Simulation summary

PuCdPN (R-3m)
functional: r2SCAN
6d-projected electron count per Pu site in the occupied bands: 1.9
occupied Pu 6d band centre relative to E$_F$: -3.54 eV
5f-projected electron count per Pu site in the occupied bands: 5.0
occupied Pu 5f band centre relative to E$_F$: -1.76 eV
4d-projected electron count per Cd site in the occupied bands: 9.9
occupied Cd 4d band centre relative to E$_F$: -9.19 eV

Cu2 Hf1 Rb2 Se4 (C2/m, #12)
functional: r2SCAN+rVV10
4p-projected electron count per Rb site in the occupied bands: 6.0
centroid of the occupied Rb 4p PDOS (E$_{VBM}$ = 0): -12.14 eV
3d-projected electron count per Cu site in the occupied bands: 9.8
centroid of the occupied Cu 3d PDOS (E$_{VBM}$ = 0): -2.39 eV
5d-projected electron count per Hf site in the occupied bands: 2.7
4p-projected electron count per Se site in the occupied bands: 4.9

Sc3Zr3IrTe2 (P-62m)
functional: r2SCAN
5s-projected electron count per Te site in the occupied bands: 1.7
occupied Te 5s band centre relative to E$_F$: -12.77 eV
5p-projected electron count per Te site in the occupied bands: 4.4
occupied Te 5p band centre relative to E$_F$: -4.64 eV

Zr2Pd4ZnAl (P-3m1)
functional: r2SCAN
3p-projected electron count per Al site in the occupied bands: 2.3
occupied Al 3p band centre relative to E$_F$: -3.06 eV